{"formula": "Ga6N3As2Sb", "sg": "Cm", "case": "Fe substituting for Ga (site 4 of 6), 1 in 18", "xc": "HISS", "net spin magnetization integrated over the cell [Bohr magnetons]": 4, "max. atomic spin moment ms [Bohr magnetons]": 3.368}
{"formula": "Na2TiF6", "sg": "#162", "case": "O(F) center, 1 out of 18", "xc": "DFT (PBEsol)", "net spin magnetization integrated over the cell [Bohr magnetons]": 1, "max. atomic spin moment ms [Bohr magnetons]": 0.799}
{"formula": "CaC2N2S2", "sg": "#2", "case": "In(Ca) center, 1 out of 6", "xc": "DFT-LDA", "remark": "doubtful: the moment doesn't fit the electron count, so bands are partly filled on this k-mesh", "net spin magnetization integrated over the cell [Bohr magnetons]": 0.835, "max. atomic spin moment ms [Bohr magnetons]": 0.378}
{"formula": "Sr3CaFe4O12", "sg": "#123", "case": "neutral V(Sr) center (site 2 of 3), 40-atom supercell", "xc": "HSE12s", "remark": "doubtful", "net spin magnetization integrated over the cell [Bohr magnetons]": 30}
{"formula": "Ni3V2O8", "sg": "Cmce", "case": "Pt substituting for Ni (site 2 of 2), 1 in 6", "xc": "r2SCAN meta-GGA", "net spin magnetization integrated over the cell [Bohr magnetons]": 10, "max. atomic spin moment ms [Bohr magnetons]": 1.642}
{"formula": "HfZr2TiS8", "case": "neutral S vacancy (site 8 of 8) in a sheet, 36-atom cell", "xc": "r2SCAN+D3(BJ)", "net spin magnetization integrated over the cell [Bohr magnetons]": 2, "max. atomic spin moment ms [Bohr magnetons]": 0.520}
{"formula": "In2AsSb", "sg": "#1", "case": "neutral V(As) center (site 2 of 2), 32-atom supercell", "xc": "HSE06 hybrid DFT", "remark": "doubtful", "net spin magnetization integrated over the cell [Bohr magnetons]": 0.250, "max. atomic spin moment ms [Bohr magnetons]": 0.027}
{"formula": "MgCdSSe", "sg": "#8", "case": "neutral V(Mg) center (next to 1 S and 3 Se), 36-atom supercell", "xc": "PBEsol+SOC", "remark": "doubtful: the moment doesn't fit the electron count, so bands are partly filled on this k-mesh", "net spin magnetization integrated over the cell [Bohr magnetons]": 1.722, "max. atomic spin moment ms [Bohr magnetons]": 0.213, "maximum absolute local orbital moment [Bohr magnetons]": 0.026}
{"formula": "Ba3CaFe2O9", "sg": "#164", "case": "Ga(Fe) center, 1 out of 6", "xc": "r2SCAN+rVV10", "net spin magnetization integrated over the cell [Bohr magnetons]": 1, "max. atomic spin moment ms [Bohr magnetons]": 2.359}
{"formula": "CsCrTe2", "sg": "#160", "case": "neutral V(Cs) center, 28-atom supercell", "xc": "MVS", "net spin magnetization integrated over the cell [Bohr magnetons]": 19.99, "max. atomic spin moment ms [Bohr magnetons]": 3.567}
{"formula": "chalcopyrite AgInSe2", "sg": "#122", "case": "Mo(In) center, 1 out of 8", "xc": "TASK", "net spin magnetization integrated over the cell [Bohr magnetons]": 1, "max. atomic spin moment ms [Bohr magnetons]": 0.955}
{"formula": "Mg3Cd3S4Te2", "sg": "#156", "case": "Bi(Te) center (next to 1 Cd and 3 Mg), 1 out of 8", "xc": "TPSS", "remark": "doubtful: the moment doesn't fit the electron count, so bands are partly filled on this k-mesh", "net spin magnetization integrated over the cell [Bohr magnetons]": 0.559, "max. atomic spin moment ms [Bohr magnetons]": 0.200}